{"compound": "In and Gd co-doped wurtzite AlN (12.5% and 12.5% of cation sites, respectively)", "system": "zero external stress, random alloy modelled by one Al36In6Gd6N48 SQS", "method": "r²SCAN+rVV10", "remark": "the same calculation in HSE06 missed its lab check; 4f levels left out", "computed band gap (counting any defect levels) [eV]": 3.02}
{"compound": "gaseous SiH3(NCO)", "system": "name: (isocyanato)silane", "method": "ωB97M-V without VV10//ωB97X-D3(BJ)", "dipole moment [D]": 2.14}
{"compound": "HF adsorbed on GaN(0001), with NH2 on three in four of the top Ga atoms and NH3 on the rest", "system": "coverage 0.95 per nm², intact", "method": "HSE06-D3//r²SCAN+rVV10", "remark": "not checked against measurements; the slab has an unscreened polarization field; at best metastable, as a reacted form is lower in r2SCAN+rVV10", "adsorption energy (negative if bound) [eV]": -0.46}
{"compound": "a-InGaZnO4 model prepared by cooling at 3 K/ps", "system": "O atom (bonded to 3 Ga and 1 Zn; 3.68 Å from the defect) at interstitial H (charge +1; as a hydroxyl; nearest metals Ga at 2.3 Å, Ga at 2.4 Å, In at 2.6 Å, Ga at 3.0 Å and Ga at 3.0 Å)", "method": "r2SCAN", "remark": "such values missed their lab check; a learned potential made the glass", "quadrupole coupling C_Q of ¹⁷O [MHz]": -3.41, "field-gradient asymmetry η": 0.82}
{"compound": "amorphous 1:1:2 indium-gallium-zinc oxide", "system": "O atom (bonded to 1 In, 1 Ga and 1 Zn; 3.30 Å from the defect) at interstitial H (charge +1; as a hydroxyl; nearest metals Zn at 2.3 Å, In at 2.5 Å, Zn at 2.6 Å, In at 2.7 Å and Zn at 3.2 Å)", "method": "r2SCAN", "remark": "not checked against measurements; a learned potential made the glass; without the cell's charged background, about 0.2 eV higher per unit of positive charge; with the core hole its sign may differ", "initial-state O 1s binding-energy shift (relative to its element's mean in the defect-free film) [eV]": -0.24, "initial-state O 1s binding-energy shift (relative to the same atom without the defect) [eV]": 0.13}
{"compound": "native cobalt oxide, modelled as wurtzite CoO(0001) with 5.7 bridging OH/nm²", "system": "reaction O-H* + SiMe3(NMe2) → O-SiMe3* + HNMe2 (SiMe3(NMe2) = (dimethylamino)trimethylsilane), surface cell area 1.40 nm², p = 10 Pa", "method": "transition-state theory on HSE06-D3(BJ)//r²SCAN+rVV10", "remark": "r2SCAN+rVV10 missed its lab check on sticking probabilities; a lower path may exist; the saddle may be that of another motion; with estimated vibrations", "Arrhenius activation energy of the reaction from the adsorbed state (250 °C) [eV]": 1.18, "log10 of the rate constant of the reaction from the adsorbed state in s⁻¹ (250 °C)": -0.2, "log10 of the reverse rate constant in s⁻¹ (250 °C)": -3.2, "log10 of the reaction probability per collision (250 °C)": -11.2}
{"compound": "aqueous cleavage of the Si-O bond of SiF2-O in the ring SiF2O(SiH2O)4 (a cluster model of SiO2) by H3PO4", "system": "3 added explicit waters, c(etchant) = 1 mol/L, along the associative path", "method": "LC-ωPBE-D3(BJ)/SMD//B3LYP-D4", "remark": "this method missed its lab check", "Gibbs energy of the reactant complex relative to the separated reactants (25 °C) [kJ/mol]": 23.4, "Gibbs energy of the first transition state relative to the separated reactants (Si-O forms, 25 °C) [kJ/mol]": 25.2, "Gibbs energy of the first intermediate relative to the separated reactants (adduct, 25 °C) [kJ/mol]": 15.0, "Gibbs energy of the second intermediate relative to the separated reactants (adduct, 25 °C) [kJ/mol]": 38.1, "Gibbs energy of the third transition state relative to the separated reactants (Si-O breaks, 25 °C) [kJ/mol]": 47.5, "Gibbs energy of the product complex relative to the separated reactants (25 °C) [kJ/mol]": 41.7}
{"compound": "substitutional F on the Te site in freestanding 2H-WTe2 monolayer", "method": "rev-vdW-DF2", "remark": "not checked against measurements", "formation energy when neutral (from F2 gas and solid Te) [eV]": -0.88}
{"compound": "monoclinic HfO2", "system": "complex formed by a F dopant on an O site and N at an interstitial site, charge +1, spin 1/2, on the O site with 3 Hf at a mean 2.08 Å, about C1 symmetry, nucleus: Hf with 7 O at 2.07 to 2.29 Å and 1 N at 2.27 Å, 2.27 Å from the atom with the most spin", "method": "HSE06", "remark": "this charge is never the stable one; the isotropic part lacks core polarization", "principal ¹⁷⁷Hf hyperfine value (smallest in size) [MHz]": -11.6, "principal ¹⁷⁷Hf hyperfine value (middle in size) [MHz]": -11.9, "principal ¹⁷⁷Hf hyperfine value (largest in size) [MHz]": -12.6}
{"compound": "O dangling bond (backed by one Si) with added H near the interface of SiO2 on the polar faces of 4H-SiC", "system": "3.3 Å into the amorphous SiO2 from interface 1, the Si face (0001) of 4H-SiC against SiO2", "method": "r2SCAN", "remark": "one site in one model; a lower structure may be missing; the same calculation in HSE06 missed its lab check", "binding energy (positive if bound) relative to a free H atom (charge 0 before and after) [eV]": 5.52, "binding energy (positive if bound) relative to a free H atom (Fermi level at the VBM of 4H-SiC) [eV]": 5.52, "binding energy (positive if bound) relative to a free H atom (Fermi level at mid-gap of 4H-SiC) [eV]": 4.81, "binding energy (positive if bound) relative to a free H atom (Fermi level at the CBM of 4H-SiC) [eV]": 3.51}
{"compound": "gaseous Si(NMe2)2(OEt)", "system": "name: bis(dimethylamido)(ethoxo)silicon", "method": "ωB97M-V//ωB97X-D3(BJ)", "change in the cation's energy on relaxing from the neutral's geometry [eV]": -1.63, "change in the anion's energy on relaxing from the neutral's geometry [eV]": -0.80}
{"compound": "ZrO2, antipolar o-phase (Pbca), Sc on 6.25% of cation sites, 1.56% of O sites vacant for charge compensation and another 1.56% of O sites vacant without compensation", "system": "zero external stress, random alloy modelled by one Zr30Sc2O62 SQS", "method": "HSE06 on r²SCAN+rVV10 geometries", "remark": "not checked against measurements", "highest filled level relative to the polar Pca21 phase's (aligned at the anions) [eV]": -0.07, "lowest empty level relative to the polar Pca21 phase's (aligned at the anions) [eV]": -0.12}